DFT results

Task: estimate the r²SCAN result for intermetallic SrAuGa (P63/mmc, #194).
Answer: fraction of daylight transmitted by a 10-nm-thick film 42 %, energy width ΔE of the hyperbolic window 0.00 eV and mean ε2 over 800–2500 nm (interband only, no Drude term) 16

Q: What does r²SCAN give for the sodium magnesium hydride Na4MgH6 (Cc, #9)?
A: The mean atomic volume is 14.5 Å3/atom.

Task: estimate the r²SCAN result for intermetallic Sc8ZnGa2 (C2/m, #12).
Answer: ΔE_f -0.31 eV per atom

Q: What does r2SCAN+U shifted to the HSE06 gap give for MnOF (C2/m)?
A: The real part of the refractive index at 589 nm with the electric field 7° off the a axis is 1.74, the n (λ = 589 nm, E nearly ⊥ ab) is 2.04 and the refractive index at 589 nm nearly normal to the ac plane is 2.27.

Task: estimate the HSE06 result for the barium mercury fluoride BaHgF4 (C2/c, #15).
Answer: calculated energy gap 4.49 eV

Q: What does r2SCAN+rVV10 give for the lanthanum zinc antimonide LaZnSb (P3m1, #156)?
A: The calculated E_g (with SOC) is 0.00 eV.

Task: estimate the HSE06 result for the potassium lanthanum selenide KLaSe4 (P4/nbm, #125).
Answer: calculated E_g^dir 2.25 eV and calculated E_g (with SOC) 1.56 eV

Task: estimate the r2SCAN+rVV10 result for BaSb2S4 (Cmcm, #63).
Answer: first-order pressure coefficient of the electronic gap -54.2 meV/GPa, calculated change in band gap per unit volumetric strain 3.31 eV, calculated direct-gap volume deformation potential a_V 3.31 eV and inverse volume compressibility 61.0 GPa

Task: estimate the r2SCAN shifted to the HSE06 gap result for SrBr2·H2O (Pnma, #62).
Answer: n(0) 1.78, ε_∞ 3.17, index of refraction at 589 nm 1.81, optical anisotropy Δn in the long-wavelength limit 0.017, Δn at 589 nm 0.018 and Abbe number V_d 37

Task: estimate the r²SCAN result for intermetallic LaCo6Sn4 (P-6m2, #187).
Answer: calculated E_g (with SOC) 0.00 eV

Q: What does r2SCAN shifted to the HSE06 gap give for the cesium lithium bismuth oxide CsLi6BiO6 (R-3m, #166)?
A: The n(0) is 1.90, the ε_∞ is 3.60, the index of refraction at 589 nm is 1.95, the optical anisotropy Δn in the long-wavelength limit is 0.068, the Δn at 589 nm is 0.072 and the Abbe number V_d is 21.

Q: What does GW (G0W0 from r2SCAN) give for TeSe5 (C2, #5)?
A: The calculated energy gap is 1.37 eV.

Task: estimate the r2SCAN+U result for CrTi3Sb2P6O24 (P1, #1).
Answer: first-order pressure coefficient of the electronic gap -20.0 meV/GPa, calculated change in band gap per unit volumetric strain 0.96 eV, calculated direct-gap volume deformation potential a_V 0.70 eV, volume scaling exponent of the magnetic moment 0.07 and inverse volume compressibility 47.9 GPa

Task: estimate the r²SCAN result for the potassium palladium phosphide K3Pd3P2 (R-3m, #166).
Answer: ρλ product along the least favorable axis 39.8 ×10⁻¹⁶ Ω m²

Task: estimate the r2SCAN+U result for the manganese indium fluoride MnInF5 (Immm, #71).
Answer: magnetic moment per atom 0.00 μB per atom

Task: estimate the r²SCAN result for KAmHfZrO6 (Cm).
Answer: effective hole mass along a direction tilted 6° from the normal to the a–b plane 7.5 m₀, hole effective mass along b 8.6 m₀ and hole effective mass m_h* at 6° from [100] 32 m₀

Task: estimate the r2SCAN+rVV10 result for Tl3Ge2Br7 (I4/mmm, #139).
Answer: in-plane electron effective mass m*_ab 0.16 m₀ and electron mass parallel to the c-axis 13 m₀

Task: estimate the r2SCAN+rVV10 result for MoK2O2S2 (C2/c, #15).
Answer: electric field gradient V_zz at K -1.32 ×10²¹ V/m², quadrupole asymmetry parameter for potassium 0.98, absolute value of the nuclear quadrupole coupling constant of potassium 1.92 MHz, highest-frequency K NQR line 1.10 MHz, electric field gradient V_zz at Mo -4.09 ×10²¹ V/m² and quadrupole asymmetry parameter for molybdenum 0.97

Q: What does r²SCAN give for intermetallic Ce2Tc3Cu (C2/m, #12)?
A: The 5d-projected local density of states at the Fermi level per eV per cerium atom is 0.52, the 4f-projected local density of states at the Fermi level per eV per cerium atom is 1.37, the 4d-projected local density of states at the Fermi level per eV per technetium atom is 0.59 and the 3d-projected local density of states at the Fermi level per eV per copper atom is 0.11.

Task: estimate the r²SCAN result for intermetallic ScZr3In4 (P4/mmm, #123).
Answer: indium 5p occupation number per atom 2.3 and occupied In 5p band centre relative to E_F -2.72 eV

Task: estimate the r2SCAN+rVV10 result for the francium iron telluride Fr2FeTe2 (Ibam, #72).
Answer: Fe–Te nearest-neighbor distance 2.67 angstrom and Fr–Te nearest-neighbor distance 3.79 angstrom

Q: What does r2SCAN+rVV10 give for C10H28Cl2N2O2S2 (P-1, #2)?
A: The Pugh ratio (K/G) is 2.45, the longitudinal sound velocity is 4.03 km s⁻¹, the transverse speed of sound is 2.07 km s⁻¹, the average sound velocity is 2.32 km s⁻¹, the Debye temperature (Θ_D) is 334 K and the amorphous limit of the lattice thermal conductivity is 1.1 W/mK.

Q: What does r2SCAN+U give for the lutetium nickel manganese oxide Lu2NiMnO6 (P21/c, #14)?
A: The lutetium 5d occupation number per atom is 1.2, the VBM-referenced center of mass of the occupied Lu 5d partial DOS is -3.39 eV, the lutetium 4f occupation number per atom is 14, the VBM-referenced center of mass of the occupied Lu 4f partial DOS is -2.19 eV, the nickel 3d occupation number per atom is 8.2 and the VBM-referenced center of mass of the occupied Ni 3d partial DOS is -2.75 eV.

Q: What does r²SCAN give for Ti2Co2Au (P4/mbm)?
A: The dip position in the reflection spectrum is 570 nm and the reflectivity at the bottom of the spectral dip is 53 %.